Simulation summary

Q: What does HSE06 give for BaGa2Te4 (No. 66)?
A: The lowest optical phonon at the zone centre (negative if imaginary) is 30.51 cm⁻¹.

Q: What does SevenNet-0 (machine-learned potential) give for Rb2CdO2 (No. 72)?
A: The lowest optical phonon at the zone centre (negative if imaginary) is -34.81 cm⁻¹.

Task: estimate the r2SCAN result for TaNbCu3Al3 (P4mm) (+3% biaxial strain in the (001) plane, other dimensions held).
Answer: lowest optical phonon at the zone centre (negative if imaginary) 104.5 cm⁻¹

Task: estimate the SevenNet-0 (machine-learned potential) result for Ba2Mg3Al (No. 166).
Answer: lowest optical phonon at the zone centre (negative if imaginary) 68.42 cm⁻¹

Task: estimate the PBEsol result for In2GaAl3As6 (P-4m2).
Answer: lowest optical phonon at the zone centre (negative if imaginary) 44.20 cm⁻¹, mean lattice thermal conductivity at 300 K 16.50 W/(m K), lattice thermal conductivity across the c axis at 300 K 19.32 W/(m K), lattice thermal conductivity along the c axis at 300 K 10.86 W/(m K) and mean lattice thermal conductivity at 300 K with a single isotope of each element 16.57 W/(m K)

Task: estimate the r2SCAN result for Mg4CdZnS6 (No. 10).
Answer: lowest optical phonon at the zone centre (negative if imaginary) 61.94 cm⁻¹

Q: What does optPBE-vdW give for SnTe (R-3m)?
A: The lowest optical phonon at the zone centre (negative if imaginary) is 39.75 cm⁻¹.

Task: estimate the SevenNet-0 (machine-learned potential) result for Mg2PtAl (No. 194).
Answer: lowest optical phonon at the zone centre (negative if imaginary) 62.87 cm⁻¹

Q: What does HSE06 give for CaRh2GaSi (No. 107)?
A: The lowest optical phonon at the zone centre (negative if imaginary) is 158.0 cm⁻¹.

Q: What does HSEsol give for VWRhPt (Pmmm) (+3% shear strain between [100] and [001])?
A: The lowest optical phonon at the zone centre (negative if imaginary) is 115.7 cm⁻¹.

Q: What does r2SCAN give for Au2CrO2 (P-3m1) (+1% biaxial strain in the (0001) plane, other dimensions held)?
A: The lowest optical phonon at the zone centre (negative if imaginary) is 16.78 cm⁻¹.

Task: estimate the r2SCAN result for InPbI2Br (Cm).
Answer: lowest optical phonon at the zone centre (negative if imaginary) 11.16 cm⁻¹, mean electronic relative permittivity 5.747 and long-wavelength refractive index (mean over directions) 2.397

Task: estimate the r2SCAN result for Y3S2 (R-3m).
Answer: lowest optical phonon at the zone centre (negative if imaginary) 96.01 cm⁻¹

Q: What does PBEsol give for LaAuAl5 (No. 123)?
A: The lowest optical phonon at the zone centre (negative if imaginary) is 91.12 cm⁻¹, the resistivity from phonons at 300 K (in the basal plane) is 17.66 μΩ cm, the resistivity from phonons at 300 K (along c) is 42.01 μΩ cm, the electron-phonon coupling constant λ is 0.484 and the electrons' mean free path at 300 K is 7.798 nm.

Q: What does HSE06 give for BaScSe2 (No. 166)?
A: The lowest optical phonon at the zone centre (negative if imaginary) is 104.5 cm⁻¹.

Task: estimate the r2SCAN result for Sc2BiSbO8 (No. 71).
Answer: lowest optical phonon at the zone centre (negative if imaginary) 81.51 cm⁻¹

Task: estimate the HSE06 result for Co2HfSi2 (No. 139) ([100]–[001] shear strain: +2.4%).
Answer: lowest optical phonon at the zone centre (negative if imaginary) 136.1 cm⁻¹

Q: What does r2SCAN+D3(BJ) give for Sr2ScAuO6 (No. 225) (using the Ba2ScAuO6 cell parameters)?
A: The lowest optical phonon at the zone centre (negative if imaginary) is -133.7 cm⁻¹, the mean electronic relative permittivity is 5.531, the long-wavelength refractive index (mean over directions) is 2.352 and the birefringence (extraordinary less ordinary index) is 0.000.

Task: estimate the PBEsol result for Mn2RhB2 (No. 65) ([010]–[001] shear strain: +3%).
Answer: lowest optical phonon at the zone centre (negative if imaginary) 135.3 cm⁻¹

Task: estimate the LDA result for TiTe (I41md).
Answer: lowest optical phonon at the zone centre (negative if imaginary) 115.7 cm⁻¹

Q: What does MACE-MPA-0 (machine-learned potential) give for ZrPtNi4 (F-43m) (at 5 GPa)?
A: The lowest optical phonon at the zone centre (negative if imaginary) is 108.7 cm⁻¹.

Q: What does HSE06 give for SrPt2Zn3 (No. 191)?
A: The lowest optical phonon at the zone centre (negative if imaginary) is 80.80 cm⁻¹.

Task: estimate the PBEsol result for Mg6La4LiAg (No. 42).
Answer: lowest optical phonon at the zone centre (negative if imaginary) 41.37 cm⁻¹

Q: What does r2SCAN give for HgZn2SSe2 (No. 8)?
A: The lowest optical phonon at the zone centre (negative if imaginary) is 33.64 cm⁻¹, the mean lattice thermal conductivity at 300 K is 2.455 W/(m K) and the mean lattice thermal conductivity at 300 K with a single isotope of each element is 2.480 W/(m K).

Q: What does HSE06 give for LaLuTa2O8 (No. 5)?
A: The lowest optical phonon at the zone centre (negative if imaginary) is 96.18 cm⁻¹.

Q: What does vdW-DF-C09 give for CaLaCuGa (F-43m)?
A: The lowest optical phonon at the zone centre (negative if imaginary) is 96.68 cm⁻¹.

Q: What does PET-OMat-S (machine-learned potential) give for LiTaOsSi (No. 216)?
A: The lowest optical phonon at the zone centre (negative if imaginary) is 189.3 cm⁻¹, the mean lattice thermal conductivity at 300 K is 26.57 W/(m K) and the mean lattice thermal conductivity at 300 K with a single isotope of each element is 26.90 W/(m K).

Task: estimate the r2SCAN+rVV10 result for TlSiTe3 (No. 162).
Answer: lowest optical phonon at the zone centre (negative if imaginary) 18.68 cm⁻¹

Q: What does SevenNet-0 (machine-learned potential) give for ScAg4Al (F-43m)?
A: The lowest optical phonon at the zone centre (negative if imaginary) is -47.32 cm⁻¹.

Q: What does PET-OMat-S (machine-learned potential) give for TiMo7 (No. 123)?
A: The lowest optical phonon at the zone centre (negative if imaginary) is 144.9 cm⁻¹.

Task: estimate the PET-OMat-S (machine-learned potential) result for BaSrAgBi (No. 216) (pressurized to 4 GPa).
Answer: lowest optical phonon at the zone centre (negative if imaginary) 63.98 cm⁻¹

Q: What does HSEsol give for Nb4Mo (No. 87)?
A: The lowest optical phonon at the zone centre (negative if imaginary) is 166.2 cm⁻¹.